Simulation summary

With HSE06, we obtain for the complex formed by interstitial F and interstitial H in monoclinic HfO$_2$ (net spin 1 μB at charge -1 and 0 μB at charge -2, in a metastable form at charge -2) (remark: one charge is never the lowest (negative U); the pair isn't bound at some charges; one charge would lose its carrier to a band; such energies were too low in their lab check) an E$_{opt}$ (vertical), electron photoionization to the conduction band from charge -2 of 0.66 eV.